DFT results

| crystal | space group | theory | result |
|---|---|---|---|
| LiAsF6 | Fm-3m | HSE06+BSE | binding energy of the lowest zero-momentum exciton 3.724 eV; first bright exciton energy EX 5.511 eV; real part of the complex refractive index at 589 nm with excitonic effects 1.435 |
| monoclinic Au1 Br1 Cl1 Cs4 I1 | P2/m, No. 10 | DFT (r2SCAN) | volume per atom 49.5 A^3/atom |